Calculated properties

DFT-PBEsol run on Cu finished: density of states within about 0.4 eV of the Fermi energy = 0.295 states/eV per atom, orientationally averaged unscreened plasma frequency = 9.120 eV, direction-averaged ρλ = 6.534 10⁻¹⁶ Ω m²; vs experiment: plasma energy 8.7 eV (Drude fit with constant interband permittivity)
non-SCC DFTB+LJ (tight binding) run on MoS2, sheet, two layers, parallel, S over a hollow finished: calculated band gap = 2.0 eV
HSE06@PBE run on Li₂SrTaNbO₇ (I4mm), periodic 1/1 multilayer finished: calculated band gap = 3.6 eV
DFT-PBE run on Ga3AlP2SbAs (Cm), 1 + 1 superlattice finished: CBM effective mass = 0.20 m0